Calculated properties

With ωB97M-V without VV10//ωB97X-D3(BJ), we obtain for gaseous Ga(CH2SiMe3)Cl2 (name: dichloro(trimethylsilylmethyl)gallium) a dipole moment of 3.46 D.

Calculations on a vacancy of Al in theta-Al2O3 (C2/m) (charge 0, spin 3/2, on the Al site with 4 O at a mean 1.77 Å, about C2 symmetry, nucleus: O with 3 Al at 1.80 to 1.93 Å, 3.06 Å from the atom with the most spin, mean of 2 alike) with HSE06 (remark: the ground state is unsure) yield an isotropic ¹⁷O hyperfine coupling a of -16.9 MHz, an axial ¹⁷O hyperfine coupling b (A∥ = a + 2b) of -26.6 MHz, a quadrupole coupling eQVzz/h of ¹⁷O of -6.77 MHz, a field-gradient asymmetry η of 0.43, a net spin on the atom (in its Voronoi cell) of 0.486 electrons and a net s spin on the atom (in its PAW sphere) of 0.010 electrons.

With scalar-relativistic LDA, we obtain for an isolated pair of neutral Na and Ga atoms (lowest electronic state found, relative to the separate atoms) (remark: not checked against measurements) an interaction energy (1 Å apart) of 53.24 eV, an interaction energy (1.1 Å apart) of 33.68 eV, an interaction energy (1.2 Å apart) of 22.04 eV, an interaction energy (1.3 Å apart) of 14.89 eV, an interaction energy (1.4 Å apart) of 10.30 eV and an interaction energy (1.5 Å apart) of 7.233 eV.

With PBEsol ΔSCF on r²SCAN+rVV10 geometries, we obtain for a Cl atom (bonded to Hf of the surface) of reacted Si2Cl6 (split into Cl4Si2 (on Hf and O) and 2 × Cl (on Hf)) on HfO$_2$($\bar{1}$11) (monoclinic, clean surface) (coverage 0.76 per nm²) (remark: not checked against measurements; other products may be lower) a core-level Cl 2p3/2 binding-energy shift (relative to Cl bonded to Si in gaseous Si2Cl6) of -3.28 eV.

With r2SCAN, we obtain for a Zn atom (bonded to 4 O; 3.30 Å from the defect) at an O vacancy (charge 0; the missing O was bonded to 1 Ga and 3 Zn; nearest metals Zn at 1.4 Å, Zn at 1.6 Å, Zn at 2.0 Å, Ga at 2.5 Å and Zn at 2.9 Å) in a-In–Ga–Zn–O with cation ratio In:Ga:Zn = 1:3:6 (remark: such values missed their lab check; a learned potential made the glass) a quadrupole coupling C_Q of ⁶⁷Zn of 18.2 MHz and a field-gradient asymmetry η of 0.67.

Calculations on gaseous BCl2(OPh) (name: dichloro(phenoxy)borane) with ωB97M-V//ωB97X-D3(BJ) yield a B 2p share of the extra electron's orbital in the relaxed anion of 38 %, a B 2s share of the extra electron's orbital in the relaxed anion of 19 %, a Cl 3p share of the extra electron's orbital in the relaxed anion of 18 %, a O 2p share of the extra electron's orbital in the relaxed anion of 6 %, a C 2p share of the extra electron's orbital in the relaxed anion of 5 % and a share of the extra electron's orbital in the relaxed anion that lies outside the free atoms' occupied shells of 14 %.

With r²SCAN+rVV10 on rescaled PBEsol geometries, we obtain for an atomic O adsorbate on the (111)-oriented surface of Rh (No. 225) (unreconstructed, with the B step (close-packed, with a triangular microfacet), on the vicinal (332) surface with terraces 12.3 Å wide, one O per 8.0 Å of step, with O in the terrace's middle, in an hcp hollow, bonded to 3 Rh of the terrace) (remark: not checked against measurements; run without spin, though the metal is nearly magnetic) an energy relative to its best terrace site of 0.06 eV.

Calculations on gaseous AgCl(PMe3) (name: chloro(trimethylphosphine)silver) with ωB97X-D3(BJ) yield a Hirshfeld charge on the Ag atom of 0.19 e, a Hirshfeld charge on the Cl atom of -0.48 e and a Hirshfeld charge on the trimethylphosphine ligand of 0.29 e.